DFT results

According to HISS, B on Si's site near the interface of HfO2/SiO2 on Si0.75Ge0.25(001) strained to Si (3.1 Å into the Si₀.₇₅Ge₀.₂₅ from interface 1, its upper (001) face against SiO₂) (remark: one site in one model; shallow levels aren't counted) has a stable charge across the gap of Si0.75Ge0.25 of -1 e.

At the HISS level, an O vacancy in the near-interface region of SiO₂ on strained Si₀.₇₅Ge₀.₂₅(001) (matched to Si) (z = 5.6 Å into a-SiO₂ (z = 0 at interface 2), bonding neighbors: 2 Si) (remark: one site in one model; shallow levels aren't counted) shows a stable charge across the gap of Si0.75Ge0.25 of 0.00 e.